DFT results

## KMgAs (space group P4/nmm, no. 129)
r2SCAN results
theoretical Kane energy of the transition across the least direct gap: 5.97 eV

## ThSeS (space group Pnma, no. 62)
r²SCAN+rVV10 results
theoretical Kane energy of the transition across the least direct gap: 0.00 eV

## K3CuAu2As2 (space group C2/m, no. 12), gap: HSE06, wavelength: 589, thickness: 500
r2SCAN results
theoretical Kane energy of the transition across the least direct gap: 1.44 eV

## K12Ti2SiS12 (space group P-421c), gap: HSE06, wavelength: 589, thickness: 500
r2SCAN results
theoretical Kane energy of the transition across the least direct gap: 0.08 eV